formula & space group & system & method & remark & defect formation energy [eV] \\
\hline
GeO$_{4}$Sn & P2/c & neutral H in an interstitial position (H$_{\mathrm{i}}$), relative to the pure elements, supercell of 24 atoms & r2SCAN+D3(BJ)-ATM & doubtful: it includes the strain energy of another functional's geometry & 1.84 \\
C$_{2}$NbTa & R$\bar{3}$m & neutral C vacancy (V$_{\mathrm{C}}$), relative to the pure elements, supercell of 28 atoms & PBE & doubtful: it includes the strain energy of another functional's geometry & 0.33 \\
Ca$_{3}$La$_{3}$Pb$_{2}$ & R$\bar{3}$m & neutral La vacancy (V$_{\mathrm{La}}$), relative to the pure elements, supercell of 32 atoms & PBE+D3 & doubtful: it includes the strain energy of another functional's geometry & 1.37 \\
CdZnSSe & Pmc21 & neutral Zn vacancy, 32-atom cell, from the pure elements & LDA & doubtful: it includes the strain energy of another functional's geometry & 3.68 \\
SSeSnZn & R3m & neutral Se vacancy (V$_{\mathrm{Se}}$), relative to the pure elements, supercell of 28 atoms & rev-vdW-DF2 & - & 1.91 \\
AlGa$_{2}$InP$_{4}$ & Amm2 & neutral Al-on-In antisite (Al$_{\mathrm{In}}$), relative to the pure elements, supercell of 32 atoms & LDA & doubtful: it includes the strain energy of another functional's geometry & -0.83 \\
HfO$_{4}$Zr & Pban & neutral Hf vacancy (V$_{\mathrm{Hf}}$), relative to the pure elements, supercell of 24 atoms & WC & doubtful: it includes the strain energy of another functional's geometry & 16.72 \\
GeSi2 & I-4m2 & neutral Si vacancy (next to 4 Si), 30-atom cell, Si-rich & PET-OMat-S (machine-learned potential) & - & 3.54 \\
Sr3AsBr3 & Pm-3m & neutral As vacancy, 28-atom cell, from the pure elements & r²SCAN & - & 4.83 \\
Se$_{2}$V & P$\bar{3}$m1 & neutral B in an interstitial position (B$_{\mathrm{i}}$), +1.5% biaxial (0001) strain, 24-atom supercell, V-rich conditions & LDA & doubtful: it includes the strain energy of another functional's geometry & 0.92 \\
Al$_{5}$As$_{4}$P & R3m & neutral As-on-Al antisite (As$_{\mathrm{Al}}$) (site 2 of 5), relative to the pure elements, supercell of 40 atoms & PET-OMat-S (machine-learned potential) & - & 2.12 \\
CdI2-type I$_{2}$Mg & P$\bar{3}$m1 & neutral Mg-on-I antisite (Mg$_{\mathrm{I}}$), 27-atom cell, I-rich growth conditions & PBE+D3(BJ) & - & 8.49 \\
GaN$_{2}$Sc & R$\bar{3}$m & neutral N vacancy (V$_{\mathrm{N}}$), relative to the pure elements, supercell of 28 atoms & PBEsol & - & 3.36 \\
In4Ga3As7 & P1 & neutral In-on-Ga antisite (site 2 of 2), 28-atom cell, from the pure elements & AM05 & doubtful: it includes the strain energy of another functional's geometry & 0.26 \\
Ga$_{2}$LiPd & Fm$\bar{3}$m & neutral Pd-on-Ga antisite (Pd$_{\mathrm{Ga}}$), relative to the pure elements, supercell of 32 atoms & PBEsol & - & -0.16 \\
C$_{2}$HfSi & R3m & neutral Si-on-Hf antisite (Si$_{\mathrm{Hf}}$), relative to the pure elements, supercell of 28 atoms & PBEsol & - & 0.03 \\
BiGeSb$_{3}$Te$_{7}$ & P3m1 & neutral Sb-on-Te antisite (Sb$_{\mathrm{Te}}$) (site 7 of 7), relative to the pure elements, supercell of 36 atoms & LDA & - & 0.52 \\
C15 CaAl2 & Fd-3m & neutral O interstitial, 24-atom cell, Al-rich & SevenNet-l3i5 (machine-learned potential) & - & -3.67 \\
TiGeO4 & P-421m & neutral O vacancy (next to 2 Ge and 1 Ti), 24-atom cell, from the pure elements & LAK & doubtful: it includes the strain energy of another functional's geometry & 4.96 \\
Ni$_{16}$Si$_{7}$V$_{6}$ G-phase & - & neutral Ni-on-Si antisite (Ni$_{\mathrm{Si}}$) (site 2 of 2), relative to the pure elements, supercell of 29 atoms & PBE & - & 2.62 \\
A-type Y2O3 & P-3m1 & neutral O vacancy (4-fold site), under +1% of biaxial strain in the (0001) plane, 30-atom cell, O-rich & SevenNet-0 (machine-learned potential) & - & 7.17 \\
C$_{5}$HfSi$_{4}$ & I$\bar{4}$ & neutral Si-on-C antisite (Si$_{\mathrm{C}}$) (next to 1 Hf and 3 Si), relative to the pure elements, supercell of 40 atoms & PBEsol & - & 2.87 \\
SnGe3Si2N8 & Pm & neutral Sn-on-Si antisite (site 2 of 2), 42-atom cell, from the pure elements & r²SCAN & - & 3.93 \\
Co$_{2}$FePt & Pmmm & neutral Co-on-Pt antisite (Co$_{\mathrm{Pt}}$), relative to the pure elements, supercell of 32 atoms & PBEsol & - & 0.40 \\